Calculated properties

Crystal	Space group	Case	Method	Remark	Result	expt.
NaMn3O6	Cmcm	-	DFT-r2SCAN	-	D_calc 3.86 g cm⁻³; E_coh per atom 4.83 eV/atom	-
Fe₂NaO₄	I4̄	-	r2SCAN+U	-	D_calc 3.30 g cm⁻³	-
BiO₆TaTh	Pc	spin-restricted	DFT-r2SCAN	-	formation energy from the elements -3.0 eV/atom	-
EuY3In4	I4/mmm	-	DFT-r2SCAN	-	modulus of rigidity 24 GPa; modulus of elasticity in tension 64 GPa	-
Ac₂AgO₄	I4/mmm	double counting: following, kelvin: 600	PBEsol+DMFT at 600 K	-	spectral weight on magnetic ions normalised to the total at the poorer edge of the DMFT energy gap, assigned 0 if there is no gap or a broad band sets it 0.0 %	-
yttrium oxyborate	Cmc2₁	-	PBE0	-	formation energy from the elements -3.4 eV/atom	-
Br₄CrMn	Fdd2	-	r2SCAN+U+rVV10	-	D_calc 4.46 g cm⁻³; ΔE vs. competing phases 40 meV per atom	-
rhombohedral lead(II) phosphate	R3̄m	-	DFT-PBE	-	total magnetic moment per atom 0.0 μB per atom	-
SrMnGe3	P63/mmc	-	DFT-PBE	-	maximum local magnetic moment 2.41 μB; volume magnetization μ0M 0.26 T; magnitude of the spin polarisation P at the Fermi energy 20 %; magnetic energy difference ΔE = E_other − EFM (lowest-energy other order) 41 meV per magnetic atom	-
Os₂Ta	Fd3̄m	-	DFT-PBE	-	formation energy from the elements 0.0 eV/atom	-
Cs2RuCl7	Fm-3m	-	r2SCAN+rVV10	-	mean atomic volume 30 Å³ per atom	-
Li₂O₄Zn₃	Pmn2₁	-	DFT-r2SCAN	-	formation energy from the elements -1.7 eV/atom	-
LuNaO₈S₂	P2₁/m	-	DFT-HSE06	-	theoretical Eg (direct) 7.93 eV	-
AlGaTe₂	Cm	gap: HSE06, wavelength: 589, thickness: 500	an independent-particle absorption spectrum (r2SCAN+rVV10, shifted to HSE06's gap)	-	theoretical absorption onset relative to the band gap 0.39 eV; spread in the absorption edge across light polarizations 0.68 eV; abs. coeff. (589 nm) 0.72 per μm; theoretical maximum solar cell efficiency for a film 500 nm thick 18.5 %; real part of the complex refractive index at 589 nm 3.20; birefringence (λ = 589 nm) 0.066	-
CaEuS₂	R3̄m	-	r2SCAN+rVV10	the magnetic order is undecided	total magnetic moment per atom 1.8 μB per atom	-
BaF₆Mg₂	Fm3̄m	-	DFT-r2SCAN	-	total magnetic moment per atom 0.0 μB per atom	-
BiHf₄Te₃	P6̄m2	-	DFT-r2SCAN	-	modulus of rigidity 63 GPa; modulus of elasticity in tension 157 GPa	-
F₆TlY	Amm2	ion: F, by: vacancy	the learned potential PET-MAD (on structures that it relaxed and DFT didn't)	-	fluorine vacancy migration energy Em (machine-learning interatomic potential) 0.15 eV; activation energy for fluorine migration in all three dimensions by the vacancy mechanism, from a machine-learned interatomic potential 0.23 eV	-
manganese(II) sulfate	Cmcm	-	r2SCAN+U, quasi-harmonic to first order	-	mean linear thermal expansivity α (r2SCAN+U, T = 300 K) 11.1 ×10⁻⁶ K⁻¹; mean linear thermal expansion coefficient from 300 to 1000 K calculated with r2SCAN+U 12.4 ×10⁻⁶ K⁻¹; r2SCAN+U Grüneisen parameter γ at room temperature 0.92	-
CrGeTa	P6̄2m	spin-restricted	DFT-r2SCAN	-	bulk modulus B 225 GPa	-
AuBaBiSr	P4/nmm	-	DFT-r2SCAN	-	Bader charge on Au -1.10 e	-
N₄ThTi₂	Fd3̄m	-	DFT-r2SCAN	-	formation energy from the elements -1.6 eV/atom	-
ilmenite NaBiO3	R-3	-	DD-r2SCANH with spin-orbit coupling	-	theoretical Eg 3.6 eV	band gap = 2.6 eV
Br₇Cs₃Pb₂	I4/mmm	-	r2SCAN+rVV10	-	Pb s-orbital contribution to the top of the valence band 27 %	-
KNa₃O₄Si	P1̄	-	DFT-r2SCAN	-	mean atomic volume 13 Å³ per atom	-
Au2PS2	C2/m	-	r2SCAN+rVV10	-	mean atomic volume 22 Å³ per atom	-
Hf₄Os₃Si	Im3̄m	-	DFT-r2SCAN	-	total magnetic moment per atom 0.0 μB per atom	-
BCa₂Ir₆	Fm3̄m	-	DFT-PBE	-	mean atomic volume 15 Å³ per atom	-
Bi₄SnTe₇	P3̄m1	-	DFT-HSE06	-	theoretical Eg 0.8 eV	-
Cu₈K₃S₆	C2/m	-	DFT-r2SCAN	-	D_calc 4.36 g cm⁻³; ΔE vs. competing phases 16 meV per atom; E_coh per atom 3.64 eV/atom; density of states at the Fermi level 0.34 per eV per atom	density = 4.24 g/cm³ (monoclinic, X-ray density)
CrO₄Ru	I4₁md	-	DFT-r2SCAN	-	total magnetic moment per atom 0.0 μB per atom	-
1T-SSeTi	P3m1	-	r2SCAN+rVV10	-	formation energy from the elements -1.4 eV/atom	-